Computed values

SrCaLa2In4 in R-3m
functional: r2SCAN
colour CIELAB (L*): 86
colour CIELAB (a*): -3
colour CIELAB (b*): 2
colour CIELAB (C*): 4

TaVPt6 in P4/mmm
functional: r2SCAN
volume: 15.3 Å³/atom

Y5GaAl4 in P4/mmm
functional: r2SCAN
formation energy: -0.48 eV/atom

Sr2PdZn6 in P-3m1
functional: r2SCAN
interband ε2 (3 eV): 6.8
interband ε2 (5 eV): 3.6